Computed values

Calculations on V2MoCr (space group F-43m) with DFT (r2SCAN) yield a permittivity at 633 nm (ε1) of 0.97 and a permittivity at 633 nm (ε2) of 34.
Calculations on C4H4N6O7 (space group P-1) with r2SCAN+rVV10 shifted to the HSE06 gap yield an onset of direct absorption at 1 per μm of 4.08 eV, a computed onset above band gap of 0.05 eV, an onset of direct absorption at 10 per μm of 5.36 eV, a direct absorption at 589 nm of 0.00 per μm and an efficiency of an ideal solar cell 0.5 μm thick by direct absorption of 0.0 %.
Calculations on CaYSn2 (space group Amm2) with DFT (r2SCAN) yield an elastic constant (C44) of 25.8 GPa, an elastic constant (C55) of 19.0 GPa and an elastic constant (C66) of 55.6 GPa.
Calculations on SrHfPt2 (space group P4/mmm) with DFT (r2SCAN) yield a computed band gap with spin-orbit coupling of 0.00 eV.
Calculations on ThAu2Si2 (space group I4/mmm) with DFT (r2SCAN) yield a mean Bader charge (Th) of 1.91 e, a mean Bader charge (Au) of -0.96 e and a mean Bader charge (Si) of 0.01 e.
Calculations on SrAu2In2 (space group P4/nmm) with DFT (r2SCAN) yield a computed band gap with spin-orbit coupling of 0.00 eV.
Calculations on IrIn3Sn (space group C2/m) with DFT (r2SCAN) yield an interband ε2 (3 eV) of 16 and an interband ε2 (5 eV) of 6.1.
With DFT (r2SCAN), we obtain for La8CoRh2 (space group C2/m) a shear modulus of 12.1 GPa, a Young's modulus of 31.4 GPa, a Poisson ratio of 0.30, a density of 6.59 g/cm³, a hydrostatic bulk modulus of 24.9 GPa and a universal anisotropy index of 1.2.
Calculations on Sc2Co3Ru (space group R-3m) with DFT (r2SCAN) yield a unscreened plasma energy of free electrons of 3.75 eV, a least unscreened plasma energy over polarisations of 3.40 eV, a lowest plasmon of 9.27 eV, a plasmonic quality −ε1/ε2 at 633 nm of 0.09, a sunlight absorbed by an opaque piece of 37 % and a daylight through a 10 nm film of 17 %.
With r2SCAN+rVV10, we obtain for Pd2CrTe6 (space group C2/m) a net magnetic moment of 0.31 μB per atom.
Calculations on KHgPS4 (space group P21/m) with r2SCAN+rVV10 yield a formation energy of -0.60 eV per atom.
Calculations on CaNiGe2Si (space group I4mm) with DFT (r2SCAN) yield an electrons per atom (filled shells, Ni 3d) of 8.9, a band centre from the Fermi level (filled shells, Ni 3d) of -2.44 eV, an electrons per atom (filled shells, Ge 4s) of 1.6, a band centre from the Fermi level (filled shells, Ge 4s) of -8.53 eV, an electrons per atom (filled shells, Ge 4p) of 2.9 and a band centre from the Fermi level (filled shells, Ge 4p) of -3.78 eV.